With r2SCAN+rVV10, we obtain for Y6Co4NiPd (I4/mmm) (-2.4% uniaxial strain along [100]) a density of states within about 0.4 eV of the Fermi level of 0.451 states/eV per atom, a spin polarisation near the Fermi level of 20.77 % and a largest spin moment on one atom of 1.356 μB.

Calculations on Ti$_{8}$Al$_{2}$BiSb (No. 2) with PBEsol yield a density of states within about 0.4 eV of the Fermi level of 0.909 states/eV per atom, a shear modulus (Hill average) of 64.30 GPa, a Young's modulus (Hill average) of 163.8 GPa, a highest zone-centre vibration of the computed cell of 316.7 cm⁻¹, an energy of mixing from Ti4AlSb and Ti4AlBi in the C2/m structure of 1.668 meV/atom and a Poisson's ratio (Hill average) of 0.274.

Calculations on Y$_{3}$ZnHgIn (No. 139) with r²SCAN yield a density of states within about 0.4 eV of the Fermi level of 0.685 states/eV per atom, a highest zone-centre vibration of the computed cell of 173.4 cm⁻¹ and an energy of mixing from Y3Zn2In and Y3Hg2In in the P4/mmm structure of 9.801 meV/atom.

With HSE06, we obtain for WMo2O8 (P-3m1) (-3% biaxial strain in the (0001) plane) a density of states within about 0.4 eV of the Fermi level of 0.198 states/eV per atom.

With HSE06, we obtain for TiMo$_{2}$Ga$_{9}$ (No. 69) a density of states within about 0.4 eV of the Fermi level of 0.289 states/eV per atom.

With rSCAN, we obtain for ZrNbRuN$_{3}$ (No. 182) a density of states within about 0.4 eV of the Fermi level of 0.525 states/eV per atom.

Calculations on InB5P3Sb3 (P3m1) with MS1 yield a density of states within about 0.4 eV of the Fermi level of 0.138 states/eV per atom.

With LDA, we obtain for La$_{3}$Tl$_{2}$Zn (No. 164) a density of states within about 0.4 eV of the Fermi level of 1.005 states/eV per atom.

Calculations on LuHfGe$_{4}$ (No. 6) with optB88-vdW yield a density of states within about 0.4 eV of the Fermi level of 0.316 states/eV per atom.

Calculations on Zn4In3HgAl4 (I4mm) with HSEsol+SOC (remark: doubtful) yield a density of states within about 0.4 eV of the Fermi level of 0.279 states/eV per atom.

Calculations on Al$_{3}$CuNi$_{2}$ (No. 74) with BEEF-vdW yield a density of states within about 0.4 eV of the Fermi level of 0.405 states/eV per atom and an energy of mixing from AlCu and AlNi in the P6/mmm structure of -10.56 meV/atom.

With WC, we obtain for PbSi$_{2}$ (No. 10) a density of states within about 0.4 eV of the Fermi level of 0.188 states/eV per atom.

Calculations on B$_{2}$Al$_{4}$N$_{5}$P (No. 156) with BEEF-vdW yield a density of states within about 0.4 eV of the Fermi level of 0.080 states/eV per atom.

Calculations on La$_{3}$Tl$_{2}$ (No. 71) with r²SCAN yield a density of states within about 0.4 eV of the Fermi level of 0.941 states/eV per atom and a highest zone-centre vibration of the computed cell of 117.0 cm⁻¹.

With r²SCAN, we obtain for ZrMoCN (No. 174) a density of states within about 0.4 eV of the Fermi level of 0.439 states/eV per atom.

Calculations on W$_{3}$NbSi$_{8}$ (No. 123) with optB88-vdW yield a density of states within about 0.4 eV of the Fermi level of 0.196 states/eV per atom.

Calculations on HfPd2Al (P4/mmm) with M06-SX yield a density of states within about 0.4 eV of the Fermi level of 0.423 states/eV per atom.

With PBEsol, we obtain for ScNi6P4 (P-6m2) a density of states within about 0.4 eV of the Fermi level of 0.521 states/eV per atom, a shear modulus (Hill average) of 74.26 GPa, a Young's modulus (Hill average) of 198.3 GPa, an elastic constant C11 of 301.1 GPa, an elastic constant C12 of 156.4 GPa and an elastic constant C13 of 145.1 GPa.

With r2SCAN+SOC, we obtain for In2AlGaN3As (Pm) a density of states within about 0.4 eV of the Fermi level of 0.101 states/eV per atom and an energy of mixing from In2Al2N3As and In2Ga2N3As in the Pm structure of -3.730 meV/atom.

Calculations on RuPtAl$_{2}$ (No. 123) with WC yield a density of states within about 0.4 eV of the Fermi level of 0.204 states/eV per atom.

Calculations on Ti$_{6}$Ru$_{2}$ZnCd$_{3}$ (No. 107) with r2SCAN-L yield a density of states within about 0.4 eV of the Fermi level of 0.853 states/eV per atom.

With LDA, we obtain for Zr2HfNbSe8 (C2/m) (+2% biaxial strain in the (100) plane) a density of states within about 0.4 eV of the Fermi level of 0.378 states/eV per atom.

Calculations on ZrSc$_{3}$Au$_{4}$ (No. 107) with revTPSS yield a density of states within about 0.4 eV of the Fermi level of 0.981 states/eV per atom.

Calculations on SrMnRhAs$_{2}$ (No. 22) with r²SCAN yield a density of states within about 0.4 eV of the Fermi level of 0.470 states/eV per atom, a shear modulus (Hill average) of 27.54 GPa, a Young's modulus (Hill average) of 72.29 GPa, a largest spin moment on one atom of 3.673 μB, a Poisson's ratio (Hill average) of 0.313 and a longitudinal speed of sound in a polycrystal of 3.953 km/s.

Calculations on Sc$_{6}$SnSi$_{2}$Te$_{3}$ (No. 12) with HSE06 yield a density of states within about 0.4 eV of the Fermi level of 0.149 states/eV per atom, a highest zone-centre vibration of the computed cell of 313.2 cm⁻¹ and an energy of mixing from Sc2SiTe and Sc2SnTe in the R-3m structure of 6.897 meV/atom.

Calculations on Sn2Cd4SeTe5 (P3m1) (on the lattice of Sn2Ge4SeTe5) with TASK (remark: doubtful) yield a density of states within about 0.4 eV of the Fermi level of 0.122 states/eV per atom.

With PBEsol, we obtain for SrCaN$_{4}$ (No. 5) a density of states within about 0.4 eV of the Fermi level of 0.442 states/eV per atom.

Calculations on TiSi$_{4}$TaC$_{6}$ (No. 156) (+2.4% (10-10) biaxial strain) with HSE06 (remark: doubtful: the average over energy may be far from the value at the Fermi level itself, and can even change the other way) yield a density of states within about 0.4 eV of the Fermi level of 0.149 states/eV per atom.

Calculations on Hf$_{2}$ZrTe$_{5}$Se (No. 8) with HSE06+D3(BJ) yield a density of states within about 0.4 eV of the Fermi level of 0.174 states/eV per atom.

With LDA, we obtain for Pd$_{2}$AlSn$_{3}$ (No. 224) (remark: doubtful) a density of states within about 0.4 eV of the Fermi level of 0.394 states/eV per atom.

With PBEsol, we obtain for RbKIn2PbSn (Imm2, #44) (remark: doubtful) a density of states within about 0.4 eV of the Fermi level of 0.265 states/eV per atom.

With rVV10, we obtain for MgMoSe$_{4}$ (No. 15) (-1.5% (010) biaxial strain) a density of states within about 0.4 eV of the Fermi level of 0.421 states/eV per atom, an energy relative to the unstrained cell of 2.708 meV/atom and a mean in-plane stress, positive in tension of -1.130 GPa.